According to DFT (PBE), ordered AlAs0.5Sb0.5 (space group F-43m, No. 216) has an electron effective mass m* of 0.10 mₑ.
At the PBE+D3 level, hexagonal LiI ((0001)-plane biaxial strain: -2.25%, cell clamped out of plane) shows an electron effective mass m* of 0.34 mₑ.